Simulation summary

crystal	symmetry	system	functional	result
Ag1 Au1 F6 Pt1	P-31c, no. 163	197Au Mössbauer effect	r2SCAN meta-GGA	Au quadrupole splitting 0.85 mm/s; principal component of the electric field gradient at the gold site 7.98 ×10²¹ V/m²; gold electric field gradient (EFG) asymmetry parameter 0.00
Au1 F1 Rb2	Pnma, no. 62	197Au Mössbauer effect	r2SCAN+rVV10	Au quadrupole splitting -0.26 mm/s; principal component of the electric field gradient at the gold site -2.46 ×10²¹ V/m²; gold electric field gradient (EFG) asymmetry parameter 0.21
Y2IrPtC	P4/mmm	193Ir Mössbauer spectrum	r2SCAN meta-GGA	Ir quadrupole splitting -12.05 mm/s; principal component of the electric field gradient at the iridium site -78.2 ×10²¹ V/m²; iridium electric field gradient (EFG) asymmetry parameter 0.00
Ge2 Ir1 Rh1 Zr2	Pmc2_1, no. 26	193Ir Mössbauer effect	r2SCAN meta-GGA	Ir quadrupole splitting -1.43 mm/s; principal component of the electric field gradient at the iridium site -8.39 ×10²¹ V/m²; iridium electric field gradient (EFG) asymmetry parameter 0.81